Calculations on an In atom (bonded to 6 O; 3.74 Å from the defect) at interstitial H (charge -1; as a hydroxyl; nearest metals Ga at 2.5 Å, Zn at 2.5 Å, In at 2.6 Å, In at 2.6 Å and Zn at 3.3 Å) in InGaZnO₄ quenched into the amorphous state at 3 K ps⁻¹ with r2SCAN (remark: not checked against measurements; a learned potential made the glass; it may ionize in a larger cell; metals trap two of the electrons, and in HSE06 such forms are almost never as stable as charge +1; without the cell's charged background, about 0.2 eV higher per unit of positive charge; with the core hole its sign may differ) yield an initial-state ΔBE(In 1s) vs. the In mean in the defect-free film of 0.03 eV and an In 1s binding energy shift without final-state effects, relative to the same atom in the absence of the defect of -0.07 eV.